zinc-blende GaAs, (B_Ga–V_Ga) defect complex, charge -1, spin 1, about Cs symmetry, nucleus: As with 3 Ga at 2.44 to 2.46 Å, 3.78 Å from the atom with the most spin, mean of 2 alike / DD-PBE0 on HSE06 geometries (remark: the isotropic part lacks core polarization) / isotropic part of the ⁷⁵As hyperfine interaction 182 MHz / b(⁷⁵As) (anisotropic hf term, A∥ = a + 2b) 49.6 MHz
amorphous InZnO_x (In/Zn = 2/1), O atom (bonded to 3 In and 1 Zn at 1.94 to 2.30 Å), defect-free, quenched sample 3 / r2SCAN with semicore states (remark: such values missed their lab check; a learned potential made the glass; the sign means little, as η is near 1) / ¹⁷O quadrupole coupling constant (C_Q) 2.28 MHz
amorphous InZnO_x (In/Zn = 1/1), O atom (bonded to 3 In and 1 Zn; 3.02 Å from the defect) at interstitial H (charge -1; as a hydroxyl; nearest metals Zn at 2.5 Å, Zn at 2.5 Å, In at 2.6 Å, In at 2.9 Å and In at 3.1 Å) / r²SCAN (remark: such values missed their lab check; a learned potential made the glass; it may ionize in a larger cell; metals trap two of the electrons, and in HSE06 such forms are almost never as stable as charge +1; includes a lasting rearrangement of the glass) / ¹⁷O quadrupole coupling constant (C_Q) -1.98 MHz / ηQ 0.83
wurtzite GaN, (Mg_Ga–F_i) defect complex, charge -1, spin 1/2, about Cs symmetry, nucleus: F with 1 Mg at 1.85 Å, part of the defect, 2.18 Å from the atom with the most spin / r2SCAN on HSE06 geometries (remark: in a test radical the isotropic part was over 25% off the all-electron value) / isotropic part of the fluorine-19 hyperfine coupling 288 MHz / anisotropic hf coupling A_aniso of ¹⁹F (A∥ = A_iso + 2A_aniso) 160 MHz
the reaction Ir(MeCp)(cod)* → Ir(cyclo[CCH2CH2CHCHCH2CH2CH])(MeCp)* + H* on Ir(211) precovered with 7.7 CO per nm², 1.82 nm² cell, cod: 1,5-cyclooctadiene / harmonic transition-state theory on RPBE//rev-vdW-DF2 (remark: may be too fast, as any rise to the separated fragments isn't counted) / log10 of the reactive sticking coefficient at 300 °C, neglecting site blocking by the layer -53.7
amorphous 2:3:1 indium-gallium-zinc oxide, Ga atom (bonded to 4 O; 3.82 Å from the defect) at an O vacancy holding one H (charge +1; as H on metal; the missing O was bonded to 1 In and 2 Ga; nearest metals Ga at 1.8 Å, In at 1.9 Å, Ga at 2.8 Å, Ga at 3.3 Å and Ga at 3.4 Å) / r²SCAN (remark: such values missed their lab check; a learned potential made the glass) / ⁷¹Ga NMR quadrupolar coupling parameter C_Q 26.9 MHz / ηQ 0.21
Ru on Hf's site in a stack of amorphous HfO2 between Ru(0001) electrodes, 8.5 Å from the electrode's outer plane at interface 1, in the amorphous HfO2, at a site bonded to 7 O, 10.5×10¹³ per cm² / r²SCAN (remark: one site in one model) / defect charge state in electronic equilibrium with the electrode -1 e / number of electrons transferred from the defect to the electrode (Bader) -0.38 / Bader effective charge of the Ru atom (negative = electrons gained) 1.50 e / shortest bond length of the Ru atom, to O 2.000 Å
protolytic elimination of HBr from BHBr2 + H2 to form BH2Br in the gas phase / ωB97M-V//ωB97X-D3(BJ) / ΔrH(298 K) 63.6 kJ mol⁻¹ / free enthalpy of reaction ΔrG at 100 °C and 1 bar 55.2 kJ mol⁻¹ / free enthalpy of reaction ΔrG at 200 °C and 1 bar 53.2 kJ mol⁻¹ / free enthalpy of reaction ΔrG at 300 °C and 1 bar 51.5 kJ mol⁻¹ / free enthalpy of reaction ΔrG at 400 °C and 1 bar 49.9 kJ mol⁻¹
one Au adatom at the triangular-microfaceted B step of the Pt(111) surface / transition-state theory on r2SCAN+rVV10 with PBEsol's prefactor (remark: this method missed its lab check on barriers; the slab's magnetism may be an artefact) / hop frequency per pathway for crossing the descending step at 25 °C 1.7e+06 s⁻¹ / hop frequency per pathway for crossing the descending step at 100 °C 2.6e+07 s⁻¹ / hop frequency per pathway for crossing the descending step at 250 °C 6.1e+08 s⁻¹ / hop frequency per pathway for crossing the descending step at 400 °C 3.5e+09 s⁻¹
Si44O66 model of amorphous SiOₓ with x = 1.5, reaction Si-O + NH3 → Si-NH2 + H-O of one molecule with one Si-O bond, at one 1.63 Å bond picked for a low product, with the attacked Si bonded to 4 O, and the leaving O to 2 Si at an angle of 153° to the bond / transition-state theory on r2SCAN+rVV10 (remark: not checked against measurements; the glass is a bond-switching model; no tunnelling or back reaction) / log10(A/s⁻¹) at 25 °C (ZPE term included in A) 12.9 / log₁₀ of the elementary-step rate constant in s⁻¹ once the molecule has reached the bond, at 400 °C 3.4 / common logarithm of the rate per bond in s⁻¹ at sorption equilibrium with 1 bar of gas at 400 °C -1.6 / log10(A/s⁻¹) at 400 °C (ZPE term included in A) 12.4 / log₁₀ of the elementary-step rate constant in s⁻¹ once the molecule has reached the bond, at 900 °C 7.0 / common logarithm of the rate per bond in s⁻¹ at sorption equilibrium with 1 bar of gas at 900 °C 1.3
gaseous SiCpMe, name: (cyclopentadienyl)(methyl)silicon / G0W0@ωB97X-D3(BJ)//ωB97X-D3(BJ) / negative of the energy of occupied level 7 relative to vacuum, counted from the highest, degenerate levels grouped 14.1 eV / negative of the energy of occupied level 8 relative to vacuum, counted from the highest, degenerate levels grouped 15.6 eV / negative of the energy of occupied level 9 relative to vacuum, counted from the highest, degenerate levels grouped 17.6 eV / negative of the energy of occupied level 10 relative to vacuum, counted from the highest, degenerate levels grouped 18.1 eV
gaseous NHBr, name: bromohydridonitrogen / binary-encounter-Bethe (BEB) theory on Hartree-Fock orbitals with an ωB97M-V threshold (remark: this method missed its lab check) / maximum total electron ionization cross section σ_max 5.97 Å²
a shorted capacitor of tetragonal (P4mm) BaTiO3 (001) between Pt(001) electrodes, 17 cation planes thick, ending in BaO, fcc Pt strained to fit the film, abrupt single-domain model, with Pb in place of all the outermost cations at its top interface, polarized toward the top interface, planes counted from the interface that the polarization points away from / r2SCAN+rVV10 (remark: not checked against measurements) / average cation charge from Bader analysis in cation layer 13 1.56 e / average cation charge from Bader analysis in cation layer 14 2.29 e / average cation charge from Bader analysis in cation layer 15 1.56 e / average cation charge from Bader analysis in cation layer 16 2.28 e / average cation charge from Bader analysis in cation layer 17 1.28 e
tetragonal TiBaO3, Ir_Ti / DD-RSH-CAM (remark: the perfect host is probably unstable at 0 K; a charge may not be stable) / ZPL of the conduction-band-to-defect transition (initial charge state 0) 2.22 eV / relaxation energy for electron capture in charge state 0 0.96 eV / average phonon energy ⟨ħω⟩ for electron trapping at a defect of charge 0 81 meV / lower bound on the Huang–Rhys factor S for electron capture in charge state 0 11.8 / classical activation energy for non-radiative electron capture by a centre of charge 0 0.41 eV / free-to-bound emission peak (radiative electron capture, initial q = 0) 1.26 eV
Al2MgO4 spinel in Fd-3m, Ru_Al / DD-RSH-CAM (remark: a further charge may be stable) / most positive stable charge 2 e / lowest charge state that is stable -2 e
reaction Ru(CH2CHCHCH2)(PhEt)* → Ru(CH2CHCCH2)(PhEt)* + H* on Ru(10-15) precovered with 5.9 NH per nm², 1.69 nm² cell, PhEt: ethylbenzene / rev-vdW-DF2 (remark: this method missed its lab check on clean surfaces' barriers; the layer rearranges into a higher form than its reference, and a lower one may exist; the search may have missed a lower arrangement of the layer) / reaction barrier measured from the adsorbed reactant 1.67 eV / transition-state energy referenced to the vapour-phase reactant -1.20 eV